compound  case  method  remark  result
amorphous oxide of In and Ga in the atomic ratio 1:2  O atom (bonded to 3 Ga; 2.40 Å from the defect) at an O vacancy holding two H (charge +2; as one H on metal and a hydroxyl; the missing O was bonded to 4 Ga; nearest metals Ga at 1.8 Å, Ga at 2.0 Å, Ga at 2.2 Å, Ga at 2.2 Å and Ga at 3.3 Å)  LAK on r²SCAN geometries  such values missed their lab check; a learned potential made the glass  quadrupole coupling C_Q of ¹⁷O 4.71 MHz
a-In–Ga–Zn–O with cation ratio In:Ga:Zn = 4:1:1  O atom (bonded to 3 In and 1 Ga; to 2 In and 1 Ga without the defect; 3.00 Å from the defect) at an O vacancy holding two H (charge +2; as one H on metal and a hydroxyl; the missing O was bonded to 4 In; nearest metals In at 2.1 Å, In at 2.2 Å, In at 2.3 Å, In at 2.7 Å and In at 3.6 Å)  LAK on r²SCAN geometries  such values missed their lab check; a learned potential made the glass; includes a lasting rearrangement of the glass  quadrupole coupling C_Q of ¹⁷O 3.86 MHz
a-In–Ga–Zn–O with cation ratio In:Ga:Zn = 5:1:6  O atom (bonded to 2 In and 2 Zn at 1.99 to 2.36 Å), defect-free, quenched sample 4  HSE06 on r²SCAN geometries  such values missed their lab check; a learned potential made the glass  quadrupole coupling C_Q of ¹⁷O 3.33 MHz
a-In–Ga–Zn–O with cation ratio In:Ga:Zn = 1:1:4  O atom (bonded to 3 In and 1 Zn at 1.94 to 2.16 Å), defect-free, quenched sample 2  r²SCAN  such values missed their lab check; a learned potential made the glass  quadrupole coupling C_Q of ¹⁷O 1.67 MHz; field-gradient asymmetry η 0.21
low-density amorphous InGaZnO4 (4.75 g/cm³)  O atom (bonded to 1 Ga and 2 Zn; 3.96 Å from the defect) at an O vacancy holding one H (charge +1; as H on metal; the missing O was bonded to 2 Ga and 1 Zn; nearest metals Zn at 2.0 Å, Ga at 2.5 Å, Ga at 3.3 Å, In at 3.6 Å and In at 3.7 Å)  LAK on r²SCAN geometries  such values missed their lab check; a learned potential made the glass; includes a lasting rearrangement of the glass  quadrupole coupling C_Q of ¹⁷O 4.51 MHz
a-In–Ga–Zn–O with cation ratio In:Ga:Zn = 1:3:2  O atom (bonded to 1 In, 1 Ga and 1 Zn; 3.56 Å from the defect) at an O vacancy holding one H (charge -1; as H on metal; the missing O was bonded to 2 In, 1 Ga and 1 Zn; nearest metals In at 2.0 Å, In at 2.2 Å, Ga at 2.2 Å, Zn at 2.3 Å and Ga at 3.5 Å)  r²SCAN  such values missed their lab check; a learned potential made the glass; metals trap two of the electrons, and in HSE06 such forms are almost never as stable as charge +1  quadrupole coupling C_Q of ¹⁷O 5.26 MHz; field-gradient asymmetry η 0.27
a-In–Ga–Zn–O with cation ratio In:Ga:Zn = 1:2:1  O atom (bonded to 1 In, 1 Ga and 1 Zn; 3.50 Å from the defect) at interstitial H (charge -1; as a hydroxyl; nearest metals Zn at 2.5 Å, Zn at 2.5 Å, Zn at 2.5 Å, Ga at 3.2 Å and Ga at 3.2 Å)  HSE06 on r²SCAN geometries  such values missed their lab check; a learned potential made the glass; metals trap two of the electrons, and in HSE06 such forms are almost never as stable as charge +1; includes a lasting rearrangement of the glass  quadrupole coupling C_Q of ¹⁷O 5.09 MHz
amorphous In-Ga-Zn oxide (In:Ga:Zn = 2:1:3)  O atom (bonded to 3 In and 1 Zn; 2.66 Å from the defect) at an O vacancy (charge +2; the missing O was bonded to 2 In and 1 Zn; nearest metals Zn at 2.1 Å, In at 2.2 Å, In at 2.3 Å, In at 3.3 Å and Zn at 3.5 Å)  r²SCAN  such values missed their lab check; a learned potential made the glass  quadrupole coupling C_Q of ¹⁷O -2.03 MHz; field-gradient asymmetry η 0.77
a-In–Ga–Zn–O with cation ratio In:Ga:Zn = 4:2:3  O atom (bonded to 2 In and 1 Zn; 3.72 Å from the defect) at an O vacancy holding two H (charge 0; as two H on metals; the missing O was bonded to 3 In; nearest metals In at 1.9 Å, In at 2.2 Å, In at 2.3 Å, Zn at 2.9 Å and Zn at 3.2 Å)  LAK on r²SCAN geometries  such values missed their lab check; a learned potential made the glass  quadrupole coupling C_Q of ¹⁷O 4.39 MHz
In2O3 in the amorphous phase  O atom (bonded to 4 In; 3.05 Å from the defect) at an O vacancy (charge +2; the missing O was bonded to 3 In; nearest metals In at 2.5 Å, In at 2.7 Å, In at 2.8 Å, In at 2.9 Å and In at 3.6 Å)  LAK on r²SCAN geometries  such values missed their lab check; a learned potential made the glass  quadrupole coupling C_Q of ¹⁷O -1.21 MHz
amorphous In-Ga-Zn oxide (In:Ga:Zn = 3:1:2)  O atom (bonded to 2 In and 2 Zn; 3.58 Å from the defect) at an O vacancy holding two H (charge +2; as one H on metal and a hydroxyl; the missing O was bonded to 2 In, 1 Ga and 1 Zn; nearest metals In at 2.0 Å, In at 2.2 Å, Ga at 2.2 Å, Zn at 2.9 Å and Ga at 3.4 Å)  LAK on r²SCAN geometries  such values missed their lab check; a learned potential made the glass  quadrupole coupling C_Q of ¹⁷O 2.61 MHz
amorphous In-Ga-Zn oxide (In:Ga:Zn = 2:1:2)  O atom (bonded to 1 In, 1 Ga and 1 Zn at 1.82 to 2.12 Å), defect-free, quenched sample 1  LAK on r²SCAN geometries  such values missed their lab check; a learned potential made the glass  quadrupole coupling C_Q of ¹⁷O 4.28 MHz